| formula | space group | case | theory | remark | result |
|---|---|---|---|---|---|
| Al at the Σ3 (112)[1-10] coherent twin boundary in bcc Mo | - | taking the place of molybdenum atoms, 1.37 solute atoms per square nanometre | r²SCAN | the solute's site lies off the boundary plane | shortest Al-Mo distance 2.70 Å; Bader charge of the Al solute 1.00 e; expansion normal to the boundary, relative to the clean one -0.01 Å |
| A15 Mo3Al | Pm-3n | - | rev-vdW-DF2 | - | shortest Al-Mo distance 2.766 Å; shortest Mo-Mo distance 2.474 Å |